Calculated properties

## (111) antifluorite dipotassium sulfide surface, 4.3 Å thick film
DFT-PBE results
EA: 1.28 eV